DFT results

| crystal | space group | system | functional | remark | result |
|---|---|---|---|---|---|
| the gas-phase addition OsO4 + GeH4 → OsO2(GeH3O)(OH) | - | - | PBE0-D3(BJ)//ωB97X-D3(BJ) | not checked against measurements | ΔH‡ (298 K, singlet path, vs. separated reactants) 50.4 kJ/mol |
| Ge on Si's site near the interface of SiO2 on Si0.75Ge0.25(001) strained to Si | - | 5.5 Å into the amorphous SiO2 from interface 2, at a site bonded to 4 O, Fermi level at the VBM of Si0.75Ge0.25, against Ge and Si | HISS | one site in one model; not checked against measurements | formation energy for a defect charge of 0 3.92 eV |
| Re_1 on clean MgO(100) | - | - | PBEsol | the same calculation in r2SCAN+rVV10 missed its lab check on metal adatoms | E<sub>b</sub> of the adatom relative to the free atom (negative = bound) -1.241 eV |
| titanium monosilicide | Pnma, #62 | Ta incorporated on the Ti sublattice, Δμ<sub>i</sub> ≤ 0 and vacancy E<sub>f</sub> ≥ 0 as the only bounds on the rich limits, no limits from other compounds | r2SCAN | not checked against measurements | heat of solution of bulk tantalum at the Ti-rich limit 0.49 eV; heat of solution of bulk tantalum at the Si-rich limit -1.12 eV |
| niobium monophosphide | I4<sub>1</sub>md, #109 | unsupported (112) film with a thickness of 1.09 nm, made, thickness: 10 atomic layers, non-equivalent faces, top termination: Nb, top-side adsorbate: O (ordered, 3.4 atoms/nm²), T = 300 K, J ∥ [1-10] | PBEsol + non-self-consistent spin-orbit coupling on rescaled r2SCAN geometries | not checked against measurements | Sharvin conductance per unit width 2.05 G₀/nm; Sharvin conductance per unit cross section G<sub>Sh</sub>/A 0.146 ×10¹⁵ S/m²; specific ballistic conductance (G/A) divided by its bulk value 2.26; conductivity ratio σ/σ<sub>bulk</sub> assuming equal, constant relaxation times 0.768 |
| LaCl<sub>3</sub> (10-10) | - | top La atom (originally bonded to 8 Cl) carrying 2 NH2 (the surface has 2 Cl fewer), 1.96 nm^2 surface supercell | r2SCAN+rVV10 | - | La Bader charge 2.14 e; summed ligand Bader charge -1.28 e; La atom outward displacement -0.03 angstrom; minimum La-surface bond length 2.90 angstrom; CN of La to the surface (remaining bonds, excluding ligands) 6 |
| bixbyite diindium trioxide | Ia-3, #206 | Mg incorporated on the In sublattice neighboring Mo incorporated on the In sublattice, charge +1, spin 1/2, on the In site with 6 O at a mean 2.18 Å and the In site with 6 O at a mean 2.19 Å, about C1 symmetry, nucleus: In with 6 O at 2.11 to 2.43 Å, 3.41 Å from the atom with the most spin | PBEsol on HSE06 geometries | the isotropic part lacks core polarization | isotropic part of the ¹¹⁵In hyperfine interaction 63.9 MHz; axial hyperfine parameter b for indium-115 (with A∥ = a + 2b) 0.38 MHz |
| a-InGaZnO<sub>4</sub> | - | hydroxyl's O at interstitial H (charge +1) | r2SCAN with half a core hole | such values missed their lab check; a learned potential made the glass; some sites aren't minima in HSE06; some sites include a lasting rearrangement of the glass | site-averaged O K-edge XANES onset energy (4 sites with 2 In nearest neighbors, 0.25 Mb cross-section criterion, 1 eV broadening, energy scale aligned with the measured ZnO peak) 533.18 eV; site-averaged oxygen K-edge X-ray absorption onset for the 7 atoms bound to 2 indium and 1 gallium (taken at 0.25 Mb after 1 eV broadening and calibration to the experimental peak of ZnO) 533.59 eV; site-averaged oxygen K-edge X-ray absorption onset for the 9 atoms bound to 1 indium and 1 gallium (taken at 0.25 Mb after 1 eV broadening and calibration to the experimental peak of ZnO) 533.44 eV |
| Mg 4-mer on clean Ge(100) reconstructed p(2×2) with buckled dimers | - | most stable configuration found, no reaction with the surface | PBEsol | the same calculation in r2SCAN+rVV10 missed its lab check; may include a change of the surface itself; an atom lies within the surface; the flat form isn't level | energy required to detach a single atom from the cluster onto the bare surface as an isolated adatom 0.22 eV |
| OH-terminated α-cristobalite SiO<sub>2</sub>(101) bearing 4.9 single Si–OH groups per square nanometer | - | C atom (in C9H17N2O3Ti; bonded to 3 H and N; one of 4 alike) of the adsorbed product of the step O-Ti(C5H5)(NMe2)2* + O3 → O-Ti(NMe2)2(C5H5O3)* (earlier: TiCp(NMe2)3 binds at O-H and loses NMe2 as HNMe2), areal coverage of 0.61 per square nanometer | r2SCAN on r2SCAN+rVV10 geometries | the product may have lower forms | C Bader charge (ground state) 0.42 e; Bader atomic charge q(C) in the core-hole final state, hole charge counted -0.75 e; number of electrons gained by the adsorbate on core-hole formation from Bader analysis, which overestimates the charge transfer 0.09; range of initial-state C 1s core-level shifts among like atoms (max − min) 0.30 eV |
| reaction HI* + O* → OH* + I* on Sc/Si-terminated ScSi(010) (axes c < a < b) | - | - | harmonic transition-state theory on optB88-vdW//rev-vdW-DF2 | the same calculation in rev-vdW-DF2 missed its lab check on barriers | log10 of the forward reaction rate per site in s⁻¹ at unit coverages and 200 °C 12.5; log10 of the forward reaction rate per site in s⁻¹ at unit coverages and 300 °C 12.4; log10 of the forward reaction rate per site in s⁻¹ at unit coverages and 400 °C 12.4; log₁₀(k_−1/s⁻¹), reverse step, per site with θ = 1 for each reacting adsorbate, T = 300 °C -6.2 |
| diffusion of the Mo self-interstitial along the coincidence interface of tetragonal MoSi2(110) with Ru(0001) | - | near-coincidence match 7:19, rotated through 4.2°, Ru layer strained in plane by 1.6% and 1.3% | r2SCAN | this method missed its lab check; an idealized interface; metastable, as the host can rebuild around the defect; the defect's lowest form includes an antisite, and might come apart; a path might leave an antisite behind | ΔE<sub>m</sub> ([-111]) 2.37 eV; in-plane migration barrier perpendicular to [-111] 2.37 eV; migration barrier along the easiest direction, referenced to bulk 0.98 eV; migration barrier in the easiest direction minus the bulk's, plus the segregation energy -2.69 eV |
| HCO adsorbed at Ru(10-15) with 1.2 nm⁻² of pre-adsorbed chd | - | 1.69 nm² cell, chd: 1,3-cyclohexadiene | RPBE//rev-vdW-DF2 | the same calculation in rev-vdW-DF2 missed its lab check on clean surfaces; the clean surface's cell may differ in width | adsorption energy relative to that on the clean surface (positive = destabilized) 0.45 eV |
| reaction AlH2(EtCp)* → AlH2* + (EtCp)* on Al-terminated Ni2Al3(10-11) | - | - | harmonic transition-state theory on optB88-vdW//rev-vdW-DF2 | the same calculation in rev-vdW-DF2 missed its lab check on barriers; an adsorbate's ring lies on the surface, and has nearly left its metal | log10 of the forward rate coefficient in s⁻¹ at 200 °C 10.2; log10 of the forward rate coefficient in s⁻¹ at 300 °C 11.2; log10 of the forward rate coefficient in s⁻¹ at 400 °C 11.9 |
| zircon (ZrSiO<sub>4</sub>) | - | O monovacancy neighboring an O monovacancy, charge -1, spin 1/2, about C2 symmetry, nucleus: O with 1 Si at 1.61 Å and 2 Zr at 2.21 to 2.24 Å, 2.24 Å from the atom with the most spin, mean of 2 alike | PBEsol on HSE06 geometries | this charge is never the stable one | a<sub>iso</sub>(¹⁷O) 3.86 MHz; axial component of the ¹⁷O hyperfine tensor, (A∥ − A<sub>iso</sub>)/2 -1.22 MHz; local spin population from Voronoi analysis 0.027 electrons |
| m-hafnium(IV) oxide | - | S incorporated on the O sublattice neighboring Sc incorporated on the Hf sublattice, charge 0, spin 1/2, on the O site with 3 Hf at a mean 2.08 Å, about C1 symmetry, nucleus: O with 3 Hf at 2.08 to 2.15 Å, 2.99 Å from the atom with the most spin | DD-PBE0 on HSE06 geometries | this charge is never the stable one | a<sub>iso</sub>(¹⁷O) -7.20 MHz; axial component of the ¹⁷O hyperfine tensor, (A∥ − A<sub>iso</sub>)/2 -4.22 MHz; ¹⁷O quadrupole coupling constant 1.80 MHz; local spin population from Voronoi analysis 0.029 electrons |
| bilayer of GaSe-type GaInSe2 (Se-In-Ga-Se from the bottom) on GaSe-type GaInSe2 (Se-Ga-In-Se from the bottom) in AbbA BccB stacking | - | stacking order: bottom → top, anions: uppercase | optB86b-vdW | not checked against measurements | vacuum-aligned VBM (upper-side vacuum) -5.650 eV; conduction band edge E<sub>c</sub> relative to the vacuum level on the upper side -4.613 eV |
| bare Pt(111) substrate | - | ordered monolayer of the carboxylic acid C12H24O3 (R-COOH → RCOO* + ½ H2, R = 11-hydroxyundecyl), molecular coverage 4.28 nm⁻², 2 per periodic cell | rev-vdW-DF2 | this kind of calculation missed its lab check; such changes were mostly too negative | ΔWF upon coating -2.45 eV |
| Br-precovered Mo(110) (6.2 Br per nm²) with adsorbed MoBr<sub>2</sub> | - | cell cross-section 1.12 nm^2 | rev-vdW-DF2 | - | adsorbate net charge from Bader charge analysis -0.35 e; Δφ on adsorption 0.59 eV; ω<sub>max</sub> of the adsorbate (harmonic) 250 cm-1 |
| Zr interface diffusion at the Rh(111) ∥ α-quartz SiO<sub>2</sub>(0001) CSL interface (O-terminated) | - | 13:4 supercell match, relative rotation 13.9°, with the strain (-1.5% and -1.5%) applied to SiO<sub>2</sub> | r2SCAN | this method missed its lab check; an idealized interface; metastable, as the host can rebuild around the defect | migration barrier of the Zr_Rh–V_Rh complex in the [-101] direction 2.13 eV; migration barrier of the Zr_Rh–V_Rh complex in the [1-21] direction 2.13 eV; barrier to zirconium migration by an interstitial or interstitialcy mechanism along [-101] 2.01 eV; barrier to zirconium migration by an interstitial or interstitialcy mechanism along [1-21] 2.01 eV |
| amorphous oxide of In and Ga in the atomic ratio 1:1 | - | Ga atom (neighbours O at 1.83, 1.86, 1.86 and 1.89 Å; nearest metal Ga at 3.16 Å; 3.61 Å from the defect) at interstitial H (charge +1; as a hydroxyl; nearest metals Ga at 2.5 Å, In at 2.7 Å, In at 2.7 Å, Ga at 2.8 Å and In at 3.1 Å) | LAK on r2SCAN geometries | such values missed their lab check; a learned potential made the glass | ⁷¹Ga quadrupolar coupling constant C_Q -16.0 MHz; η (EFG) 0.62 |
| amorphous oxide of In and Zn in the atomic ratio 1:5 | - | O atom (bonded to 2 In and 2 Zn; 3.54 Å from the defect) at an O vacancy (charge +2; the missing O was bonded to 4 Zn; nearest metals Zn at 2.1 Å, Zn at 2.4 Å, Zn at 2.5 Å, Zn at 3.1 Å and Zn at 3.2 Å) | r2SCAN | not checked against measurements; a learned potential made the glass; includes a lasting rearrangement of the glass; without the cell's charged background, about 0.2 eV higher per unit of positive charge; with the core hole its sign may differ | initial-state O 1s core-level binding energy shift relative to the O average in the defect-free film 0.37 eV; defect-induced initial-state shift in the O 1s binding energy of the same atom 0.46 eV |
| a shorted capacitor of tetragonal (P4mm) PbZr0.5Ti0.5O3 (001) between Cr(001) electrodes | - | 17 cation planes thick, ending in PbO, ordered alloy, bcc Cr strained to fit the film, abrupt single-domain model | LDA on r2SCAN+rVV10 geometries | the same calculation in r2SCAN+rVV10 missed its lab check; sensitive to spin; a band edge is near the Fermi level in r2SCAN+rVV10, so carriers may spill into the film; electrons in the film probably pin an interface's barrier; includes any change in the interface's bonding | electron barrier with polarization pointing away from the electrode minus that with it pointing toward the electrode -0.09 eV |
| zero-bias MIM junction of FE ZrO<sub>2</sub>(001) (Pca2_1) with W(110) on both sides | - | 8 cation planes thick, bcc W strained to fit the film, abrupt single-domain model, polarization counted from cubic fluorite, with 1/2 N added for each outermost cation at its top interface, polarized toward the top interface | r2SCAN+rVV10 | not checked against measurements | change in conduction band offset at the top electrode relative to the stoichiometric interface -0.46 eV |